ScAsO₃ [No. 160] by hybrid DFT (HSE06) -> calculated band gap Eg 5.69 eV
FeGa₂Se₄ [No. 111] by DFT (r2SCAN) -> maximum local magnetic moment 3.31 Bohr magnetons, magnetization 0.00 T, energy change from FM to the most stable non-FM ordering -24 meV per magnetic atom
(NO₂)₈PaSb₇F₄₈ [No. 71] by optB86b-vdW -> formation energy per atom -1.80 eV atom⁻¹
wolframite-type ZnMoO₄ by DD-RSH-CAM with spin-orbit coupling -> calculated Eg^dir − Eg (DD-RSH-CAM) 0.00 eV
Cu₁₆Zn₈CoSn₇Se₂₄S₈ [No. 1] by DFT (r2SCAN) -> crystallographic density Dx 5.41 g/cm3, E_hull (compound itself excluded from the hull) 27 meV per atom, crystal binding energy relative to isolated atoms 3.39 eV atom⁻¹, electronic DOS g(EF) 0.20 per eV per atom
(101)-oriented HfIrCu surface [No. 74] by DFT (r2SCAN) -> surface formation energy 2.25 J/m^2
BaSrNiWO₆ [No. 216] by r2SCAN+U+rVV10 -> G 84 GPa, E-modulus 214 GPa
(112̄0)-oriented Pr₃NbO₄Br₆ surface [No. 176] by HSE06, as a correction to r2SCAN+rVV10 (remark: 4f levels left out) -> ionization potential from the HSE06 hybrid functional 8.45 eV, HSE06 electron affinity 4.95 eV
Sc₃Ni₂ [No. 2] by DFT (r2SCAN) -> net magnetization 0.00 Bohr magnetons per atom
ScIr₃B [No. 221] by r2SCAN+rVV10 -> crystallographic density Dx 15.17 g/cm3, E_hull (compound itself excluded from the hull) 98 meV per atom, crystal binding energy relative to isolated atoms 7.34 eV atom⁻¹, electronic DOS g(EF) 0.41 per eV per atom
WNi₃ [No. 59] by r2SCAN+rVV10 -> G 110 GPa, E-modulus 291 GPa
YGa3 [P63/mmc] by r2SCAN+rVV10 -> mean atomic volume 18.9 Å³ per atom